BaInP (Pnma)
functional: rMS-RPBEl
remark: doubtful: it includes the strain energy of another functional's geometry
formation energy: -0.8 eV/atom

InGa5Sb3Bi2As (Pmm2)
functional: PET-MAD-S 1.6 (machine-learned potential)
formation energy: -0.2 eV/atom

Cu4ZnCdGe2Te8 (C2)
functional: GGA-PBEsol
formation energy: -0.1 eV/atom

Sr2Pd (I4/mcm)
functional: r2SCAN+SOC
remark: doubtful: it includes the strain energy of another functional's geometry
formation energy: -0.4 eV/atom